First-principles data

Calculations on Sc5MgSi in P2/m, #10 with r2SCAN meta-GGA yield a magnetic moment of 0.00 μB per atom.
With r2SCAN meta-GGA, we obtain for NiTi2V2N3 in Cmcm, #63 a volume of 10.0 Å³ per atom.
Calculations on CdIn2SnSb4 in Pmn21 with r2SCAN+rVV10 yield a bulk modulus of 45 GPa.
With r2SCAN meta-GGA, we obtain for Nb6BeSn in Pm-3, #200 a volume of 17.4 Å³ per atom.
With r2SCAN meta-GGA, we obtain for BaZnPtTe3 in Pnma, #62 a density of 7.02 g/cm³, an energy above competing phases of 133 meV/atom and a cohesive energy of 3.58 eV/atom.
Calculations on HoCdMnScO6 in Pm, #6 with r2SCAN+U (remark: 4f moments left out; the magnetic order is undecided) yield a magnetic moment of 0.00 μB per atom.
With r2SCAN meta-GGA, we obtain for YCoZn4 in P-6m2, #187 a shear modulus of 55 GPa and a Young's modulus of 140 GPa.
With r2SCAN+U+rVV10, we obtain for CrRuSbO7 in Cc, #9 a density of 6.13 g/cm³, an energy above competing phases of 62 meV/atom and a states at Fermi level of 0.20 per eV per atom.